DFT results

GGA-PBE predicts that cubic barium metastannate ([001] axis strained uniaxially by -1%) (remark: doubtful) has a harmonic average of the effective mass of holes over crystal directions of 1.012 mₑ.
GGA-PBEsol predicts that TiTaNbN3 (P3m1) (at 20 GPa) has an average volume per atom of 9.6 Å³ per atom.